| Crystal | System | Theory | Remark | Result |
|---|---|---|---|---|
| a-Al$_{2}$O$_{3}$ between two Mo(110) contacts (6.2 extra O/nm²) | O vacancy (3.9 Å into the amorphous Al2O3 from the electrode's outer plane; nearest its centre are O at 1.7 Å, Al at 2.1 Å and Al at 2.1 Å) in a stack | PBEsol on r2SCAN geometries | atoms' shifts narrowly missed their lab check; one small model of the interface; the stack has a lower, rebuilt form; includes a wider rearrangement of the stack | initial-state O 1s binding-energy shift caused by the defect (one atom 2.8 Å from the defect's centre, the 3rd highest in value of 4 sorts there) 0.19 eV; initial-state O 1s binding-energy shift caused by the defect (one atom 2.8 Å from the defect's centre, the 2nd highest in value of 4 sorts there) 0.37 eV; initial-state O 1s binding-energy shift caused by the defect (one atom 2.8 Å from the defect's centre, the highest in value of 4 sorts there) 0.52 eV; initial-state O 1s binding-energy shift caused by the defect (one atom 2.9 Å from the defect's centre) 0.00 eV; initial-state O 1s binding-energy shift caused by the defect (one atom 3.0 Å from the defect's centre) 0.21 eV; initial-state O 1s binding-energy shift caused by the defect (one atom 3.1 Å from the defect's centre) 0.12 eV |
| Si(111), with one H on each top Si atom | etch step (*Si)3SiH + HCl(g) → (*Si)2SiHCl + *SiH (HCl breaking the Si-Si back bond), 1.15 nm² cell | transition-state theory on r2SCAN+rVV10 | this method missed its lab check on barriers | log10 of the rate of crossing the barrier in s⁻¹ (from the gas at 1 Torr, per free site, 25 °C) -23.9; log10 of the rate of crossing the barrier in s⁻¹ (from the gas at 1 Torr, per free site, 250 °C) -12.3; log10 of the rate of crossing the barrier in s⁻¹ (from the gas at 1 Torr, per free site, 600 °C) -5.9; log10 of the rate constant of crossing the barrier in s⁻¹ (from the adsorbed state, 25 °C) -16.7 |
| a-SiO$_{2}$ with an OH site density of 4.1 sites/nm² | MoOCl4 adsorbed on a full inhibitor layer of (dimethylamino)trimethylsilane (bound by SiMe3(NMe2) + H* → SiC3H9* + C2H7N; 2.8 per nm²), 1.45 nm² supercell | r2SCAN+rVV10 | not checked against measurements; one patch of a glass that a learned potential made; the slab has a lower form | molecular adsorption energy (negative if bound) -0.50 eV |
| second intermediate in the aqueous cleavage of the Si-N bond of Si(NHSiH3)(OSiH3)(OH)-NHSiH3 (a cluster model of silicon oxynitride) by HF with H3O⁺ | 3 further explicit waters, etchant at 1 mol/L, its parts already together, associative path; at this point: adduct | ωB97M-V/SMD//B3LYP-D4 | - | Si-N Wiberg bond order (bond to the leaving group) 0.72; intrinsic atomic orbital charge on the central Si 1.84 e; intrinsic atomic orbital charge on the leaving N -1.15 e; Si-F Wiberg bond order (new bond) 0.49 |
| gas-phase dissociation ZnMe2(NHMe2)⁺ → ZnMe(NHMe2) + CH3⁺ | - | ωB97M-V//ωB97X-D3(BJ) | not checked against measurements | dissociation energy at 0 K 5.35 eV |
| Ta_6/MgO(100) (clean surface) | most favorable adsorption geometry found, cluster unreacted with the surface | rev-vdW-DF2 | the same calculation in r2SCAN+rVV10 missed its lab check | binding energy per atom against isolated adatoms (positive if bound) 3.70 eV; energy per atom relative to the bulk metal 2.65 eV; binding energy per atom against free atoms (positive if bound) 5.61 eV; energy to split into adsorbed clusters of 4 and 2 atoms 5.17 eV; energy to split into adsorbed clusters of 3 and 3 atoms 6.92 eV |
| amorphous ternary oxide containing gallium and zinc in a mole ratio of 1 to 5 | O atom (bonded to 4 Zn; 3.26 Å from the defect) at interstitial H (charge -1; as a hydroxyl; nearest metals Zn at 2.4 Å, Zn at 2.4 Å, Zn at 2.6 Å, Zn at 2.6 Å and Zn at 3.3 Å) | LAK on r2SCAN geometries | such values missed their lab check; a learned potential made the glass; it may ionize in a larger cell; metals trap two of the electrons, and in HSE06 such forms are almost never as stable as charge +1; includes a lasting rearrangement of the glass | quadrupole coupling C_Q of ¹⁷O 1.75 MHz |
| the hcp Ru(0001) / C40 TaSi2(0001) junction | listed from the bottom up, matched at 3:1 surface cells, strained by up to 1%, close-packed rows parallel | DFT (r2SCAN) | an idealized interface | net Bader charge per area of the lower Ru -4.6 e/nm²; net Bader charge per area of the upper TaSi2 4.6 e/nm² |
| Ru(acac)2(CO)2 adsorbed on Ru(0001) | acac: acetylacetonate | r2SCAN+rVV10//rev-vdW-DF2 | the same calculation in rev-vdW-DF2 missed its lab check on binding energies | harmonic free energy of adsorption at 10 Pa (200 °C) -2.10 eV; harmonic free energy of adsorption at 10 Pa (300 °C) -1.74 eV; harmonic free energy of adsorption at 10 Pa (400 °C) -1.39 eV |
| threefold-coordinated Si atom with one dangling bond and three Si neighbours, near the interface between Si$_{2}$N$_{2}$O and Si(001) | 1.0 Å into the Si from interface 2, total charge 0, reaction: Si• + H2 → Si-H + H | DFT (r2SCAN) | one path at one site in one model; the released atom ends up bonded, not free; an end point may not be fully relaxed; the same calculation in HSE06 missed its lab check | energy of the initial state relative to the neutral dangling bond alone and H2 in the gas 0.59 eV; energy of the transition state relative to the neutral dangling bond alone and H2 in the gas 1.39 eV; reaction energy from separated reactants to separated products 1.36 eV |
| amorphous Ga$_{2}$O$_{3}$ | O atom (bonded to 3 Ga; 2.88 Å from the defect) at interstitial H (charge -1; as H on metal; nearest metals Ga at 1.5 Å, Ga at 3.0 Å, Ga at 3.1 Å, Ga at 3.1 Å and Ga at 3.2 Å) | DFT (r2SCAN) | such values missed their lab check; a learned potential made the glass; usually not the lowest form at this charge | quadrupole coupling C_Q of ¹⁷O 6.64 MHz; field-gradient asymmetry η 0.13 |
| Ge (Fd-3m) with B on 1.56% of the Ge sites (6.8×10²⁰ cm⁻³) | periodic array of neutral dopants, at the undoped r2SCAN lattice, no spin-orbit coupling, conduction band edge taken at L | DFT (r2SCAN) | the same calculation in HSE06 missed its lab check | rise of the absorption edge (undoped host with as many holes in rigid bands) 0.637 eV; optical effective mass (undoped host with as many holes in rigid bands) 0.287 m_e; unscreened plasma energy (undoped host with as many holes in rigid bands) 1.81 eV |
| SiHN(CH$_{3}$)$_{2}$* → SiN(CH$_{3}$)$_{2}$* + H* on the Si-terminated NbSi$_{2}$(10-12) surface | - | RPBE//rev-vdW-DF2 | the top lies below the separated reactants or products | activation barrier from the adsorbed reactant -0.07 eV |
| rhombohedral AlF$_{3}$ | O$_{i}$ | DFT (r2SCAN) | - | Bader charge of the O atom (defect charge +1) -0.13 e; Bader charge of the O atom (defect charge 0) -0.70 e; Bader charge of the O atom (defect charge -1) -1.21 e |
| the reaction Ni(EtCp)2(g) + 2/3 Si3H8(g) → NiSi2(s) + 2 cyclo[C(CCH2)CHCHCHCH](g) + 17/3 H2(g) | - | ωB97M-V with measured sublimation enthalpies and rev-vdW-DF2's formation energy of the solid | this method missed its lab check | reaction enthalpy at 298 K 3.62 eV |
| zinc blende GaN doped with 25% B on the cation sites | cell and ions relaxed to zero stress, single Ga$_{36}$B$_{12}$N$_{48}$ SQS cell | HSE06 on r2SCAN+rVV10 geometries | this method missed its lab check | calculated band gap (counting any defect levels) 3.77 eV |